First-principles data

Formula  Space group  System  Theory  Remark  Result
monoclinic VMoSe2Te2  Pm  -  r2SCAN+rVV10  -  lattice constant a 5.995 Å; lattice constant b 3.425 Å; lattice constant c 13.56 Å; density 6.678 g/cm³; mean distance to the nearest neighbour 2.568 Å; β of the conventional cell 90.35 °
tetragonal Ga2SiSe  I-42d  (110) surface plane, 4.0 Å film  HSE  -  calculated smallest direct gap 2.073 eV
monoclinic ordered Hf0.5Zr0.5Mo2O8  C2/m  -  HSE06+D3(BJ)  -  calculated band gap 4.4 eV
BaCuAs  P213  neutral Cu vacancy, 24-atom cell, from the pure elements  GGA-PBEsol  -  formation energy 0.7 eV
tetragonal Au2Pd5V  I4/mmm  neutral vanadium vacancy, 32-atom cell, from the pure elements  PET-OMat-S (machine-learned potential)  -  formation energy 2.2 eV
orthorhombic PtNiHf4Si6  Fmm2  -  r²SCAN  -  volume 16 Å³ per atom
TiMnFePt  F-43m  (110) surface, 6.4 Å film  GGA-PBEsol  doubtful  surface energy 2.3 J/m²
tetragonal Cs3H2F  I4/mmm  (100) surface plane, 6.5 Å film  LDA  -  electron affinity 0.8 eV
TiPd2  I4/mmm  Ta substituting for Pd, 1 in 18  HSE  -  density of states within about 0.4 eV of the Fermi level 0.486 states/eV per atom
Ba3Au4Cu2  C2/m  (110) surface, 8.5 Å film  HSE  -  calculated band gap 0.0 eV
Heusler AlRu2Nb  -  Zr at the Nb position, 1 in 8  GGA-PBEsol  -  substitution energy -0.3 eV
LaHS2  P21/m  (100) surface, 15.6 Å film  optB88-vdW  -  surface energy 0.7 J/m²
La3Pt3Ge  P-1  neutral La vacancy (7-fold site), 28-atom cell  r²SCAN  -  mean outward shift of the defect site's first shell of neighbours 0.120 Å; largest shift of a host atom 0.471 Å
orthorhombic Bi2MgSr2  Cmc21  (100) surface plane, 9.7 Å film  TM  -  electron affinity 3.3 eV
monoclinic Zr2Lu2O7  C2/m  (110) surface plane, 10.9 Å film  r2SCAN+rVV10  -  ionization potential 6.8 eV
monoclinic NiIn7Se8  Cm  middle pair  HSE  doubtful: it includes the strain energy of another functional's geometry  interaction energy of the pair (negative for attraction) -0.582 eV